Calculations on LiV<sub>2</sub>Se<sub>4</sub> [C2/m] with DFT (r2SCAN) yield a zz component of the Li electric-field-gradient tensor in its principal axis system of -0.05 ×10²¹ V/m², a Li quadrupolar asymmetry parameter η<sub>Q</sub> of 0.89, an unsigned quadrupole coupling constant (QCC) of Li of 0.052 MHz, a Li NQR frequency ν<sub>NQR</sub> (highest line) of 0.029 MHz, a zz component of the V electric-field-gradient tensor in its principal axis system of 3.01 ×10²¹ V/m² and a V quadrupolar asymmetry parameter η<sub>Q</sub> of 0.87.
Calculations on Ti3VSn2N2 [P3m1] with DFT (r2SCAN) yield a net spin moment of 0.00 μB per atom.
Calculations on NbRhAl<sub>2</sub> [P4/mmm] with DFT (r2SCAN) (remark: metallic, and in good metals electrons carry most of the heat) yield an electronic thermal conductivity κ<sub>e</sub> at 300 K estimated using the Wiedemann-Franz law of 62 W/(m K), a Pugh ratio (K/G) of 1.89, a longitudinal sound velocity v<sub>L</sub> of 6.60 km s⁻¹, a shear sound velocity of 3.67 km s⁻¹, an average elastic wave velocity v<sub>m</sub> of 4.09 km s⁻¹, a Debye temp. of 495 K and a κ<sub>min</sub> of 1.3 W/(m K).
With r2SCAN+rVV10, we obtain for RbSrSbS<sub>4</sub> [P2<sub>1</sub>/m] an electron effective mass along the b axis of 0.46 m_0, an electron mass 16° off the c-axis of 1.1 m_0 and a CB effective mass m<sub>e</sub>* at 16° from the a* direction of 1.6 m_0.